DFT results

We ran DFT-PBEsol on PtCoCu6 (P4/mmm) (+2.4% biaxial strain in the (001) plane) and found that its lattice strain Δd/d_0 of the (001) planes is -3.860 %.

We ran hybrid DFT (HSE06) on AgAuZnSiS4 (I-4) (-1% biaxial strain in the (001) plane) and found that its lattice strain Δd/d_0 of the (001) planes is 1.177 %.

We ran DFT (r2SCAN) on TiCu4 (I4/m) (+4.5% biaxial strain in the (001) plane) and found that its lattice strain Δd/d_0 of the (001) planes is -7.213 %.

We ran DFT (r2SCAN) on MnSrSb2 (P4/nmm) (-0.75% biaxial strain in the (001) plane) and found that its lattice strain Δd/d_0 of the (001) planes is 0.475 %.